Simulation summary

DFT-r2SCAN gives ScTi$_{2}$Al$_{5}$ in I4/mmm, No. 139 a mean Bader charge on scandium atoms of 1.27 e, a mean Bader charge on titanium atoms of 0.79 e and a mean Bader charge on aluminum atoms of -0.57 e.
DFT-r2SCAN predicts that La$_{3}$MgZn$_{2}$ in P4/mmm, No. 123 has a mean Bader charge on lanthanum atoms of 0.96 e, a mean Bader charge on magnesium atoms of -0.46 e and a mean Bader charge on zinc atoms of -1.21 e.
DFT-r2SCAN gives magnesium aluminium oxide spinel in Fd$\bar{3}$m, No. 227 a mean Bader charge on magnesium atoms of 1.74 e, a mean Bader charge on aluminum atoms of 2.59 e and a mean Bader charge on oxygen atoms of -1.73 e.
DFT-r2SCAN gives Y$_{4}$Rh$_{2}$CuGa in P4/mmm, No. 123 a mean Bader charge on yttrium atoms of 1.57 e, a mean Bader charge on rhodium atoms of -1.96 e, a mean Bader charge on copper atoms of -1.18 e and a mean Bader charge on gallium atoms of -1.20 e.